Computed values

* BaBe$_{2}$N$_{2}$ (No. 140): r2SCAN+rVV10 heat of formation -1.20 eV/atom
* LaRu (No. 221), (211)-oriented surface: PBE (remark: perhaps lowered by a distortion) surface energy γ 0.62 J/m^2